Calculated properties

* In₄Au [C2/m, No. 12]: PBEsol mean distance from the Au site to its 6 nearest neighbours 2.802 Å
* BiAuCl₄ [C2/m, No. 12]: PBE+D3(BJ) mean distance from the Au site to its 6 nearest neighbours 2.843 Å